{"formula": "triclinic AgBiP2S6", "sg": "P-1, #2", "case": "(10-1) face, S termination above S, S, S and AgBi", "xc": "r²SCAN+rVV10", "calculated gap at face [eV]": 1.36}
{"formula": "rhombohedral PtSe2", "sg": "R-3m, #166", "case": "(0001) face, Se termination above Pt, Se and Se", "xc": "r²SCAN+rVV10", "calculated gap at face [eV]": 0.18}
{"formula": "monoclinic HfS3", "sg": "P2_1/m, #11", "case": "(10-1) face, S termination above 2 S", "xc": "r²SCAN+rVV10", "calculated gap at face [eV]": 1.30}
{"formula": "monoclinic Ba2MgSi2O7", "sg": "C2/c, #15", "case": "(001) face, O termination above Ba and SiO", "xc": "r2SCAN", "calculated gap at face [eV]": 3.80}
{"formula": "monoclinic Ca2Rh3O8", "sg": "C2/m, #12", "case": "(100) face, Ca termination above 4 O", "xc": "r2SCAN", "calculated gap at face [eV]": 0.17}
{"formula": "LaAsS3", "sg": "Pna21", "case": "(010) surface, ending in S over 2 S", "xc": "r2SCAN", "calculated gap at face [eV]": 1.39}
{"formula": "monoclinic CsYMo2O8", "sg": "P2/c, #13", "case": "(100) face, half a layer of Cs termination above O", "xc": "r2SCAN", "calculated gap at face [eV]": 3.94}
{"formula": "monoclinic AgInTeS", "sg": "Cc, #9", "case": "(010) face, Ag termination above InTeS", "xc": "r²SCAN+rVV10", "calculated gap at face [eV]": 0.65}
{"formula": "BaNb8O14", "sg": "Pbam", "case": "(010) surface, ending in O over half a plane of O and 2 Nb", "xc": "r2SCAN", "calculated gap at face [eV]": 0.06}
{"formula": "Y2CoCrO6", "sg": "P21/c", "case": "(010) surface, ending in 2 O over Y", "xc": "r²SCAN+U", "calculated gap at face [eV]": 1.23}
{"formula": "rutile-type MnF2", "case": "(100) face, F termination above Mn", "xc": "r²SCAN+U", "calculated gap at face [eV]": 3.18}
{"formula": "Sr2MnSb2", "sg": "Pnma", "case": "(100) surface, ending in half a plane of Sb over 2 Sb and Mn", "xc": "r²SCAN+rVV10", "calculated gap at face [eV]": 0.38}
{"formula": "monoclinic RbO3", "sg": "P2_1/c, #14", "case": "(010) face, O termination above O and Rb2O2", "xc": "r2SCAN", "calculated gap at face [eV]": 1.28}
{"formula": "orthorhombic Ca2MoO4", "sg": "Pbca, #61", "case": "(010) face, O termination above Ca", "xc": "r²SCAN+U", "calculated gap at face [eV]": 1.37}
{"formula": "orthorhombic MgCuP", "sg": "Pnma, #62", "case": "(210) face, P termination above Mg", "xc": "r2SCAN", "calculated gap at face [eV]": 0.21}
{"formula": "monoclinic In2Sn3S7", "sg": "P2_1/m, #11", "case": "(102) face, S termination above S and InSnS2", "xc": "r2SCAN", "calculated gap at face [eV]": 0.69}
{"formula": "β-Y2Si2O7", "sg": "C2/m, #12", "case": "(110) face, 2 O termination above Y", "xc": "r2SCAN", "calculated gap at face [eV]": 4.82}
{"formula": "cubic TaRuAs", "sg": "F-43m, #216", "case": "(110) face, TaRuAs termination above TaRuAs", "xc": "r2SCAN", "calculated gap at face [eV]": 0.00}
{"formula": "BaMg2Sb2", "sg": "I4/mmm", "case": "(101) surface, ending in Sb over Mg", "xc": "r²SCAN+rVV10", "calculated gap at face [eV]": 0.68}
{"formula": "orthorhombic CsCu2Br3", "sg": "Cmcm, #63", "case": "(010) face, Cs termination above Br", "xc": "r²SCAN+rVV10", "calculated gap at face [eV]": 1.88}
{"formula": "Ba2GeTe2Se2", "sg": "P21/m", "case": "(10-4) surface, ending in Ba0.5Te0.5 (out of Ba2GeTe2Se2) over half a plane of Ba2GeTe2Se2, Ba1.5GeTe1.5Se2 (out of Ba2GeTe2Se2) and Ba2GeTe2Se2", "xc": "r²SCAN+rVV10", "calculated gap at face [eV]": 1.11}
{"formula": "cubic Cs2GeCl6", "sg": "Fm-3m, #225", "case": "(110) face, 2 Cl termination above Cs2GeCl2", "xc": "r²SCAN+rVV10", "calculated gap at face [eV]": 2.32}
{"formula": "monoclinic BiS2", "sg": "C2/m, #12", "case": "(110) face, Bi termination above S", "xc": "r²SCAN+rVV10", "calculated gap at face [eV]": 1.33}
{"formula": "rhombohedral K2Sn2O3", "sg": "R-3m, #166", "case": "(01-12) face, half a layer of K2O termination above Sn2O2", "xc": "r2SCAN", "calculated gap at face [eV]": 0.49}
{"formula": "rhombohedral Y3Mg2TiS8", "sg": "R-3m, #166", "case": "(0001) face, half a layer of Ti termination above Mg", "xc": "r2SCAN", "calculated gap at face [eV]": 0.00}
{"formula": "tetragonal zircon BiVO4", "sg": "I4_1/amd, #141", "case": "(101) face, Bi termination above 2 O", "xc": "r2SCAN", "calculated gap at face [eV]": 2.86}
{"formula": "GdScO3", "sg": "Pnma", "case": "(001) surface, ending in 2 O over O", "xc": "r2SCAN", "calculated gap at face [eV]": 3.91}
{"formula": "Ba3P6O6N8", "sg": "P-3", "case": "(10-10) surface, ending in P over O", "xc": "r2SCAN", "calculated gap at face [eV]": 3.66}
{"formula": "hexagonal LaF3", "sg": "P6_3/mmc, #194", "case": "(10-11) face, F termination above 2 F", "xc": "r2SCAN", "calculated gap at face [eV]": 6.76}
{"formula": "tetragonal RbPrTe4", "sg": "P4/nbm, #125", "case": "(001) face, half a layer of Rb termination above 2 Te", "xc": "r²SCAN+rVV10", "remark": "The ionisation energy lies outside the usual range, so it may be wrong; 4f levels left out", "calculated gap at face [eV]": 0.47}
{"formula": "Sr3GeO", "sg": "Pnma", "case": "(110) surface, ending in half a plane of Sr4Ge2 over Sr", "xc": "r²SCAN+rVV10", "calculated gap at face [eV]": 0.00}
{"formula": "tetragonal Zn2OSe", "sg": "I-42d, #122", "case": "(101) face, half a layer of Zn termination above Se", "xc": "r2SCAN", "calculated gap at face [eV]": 1.15}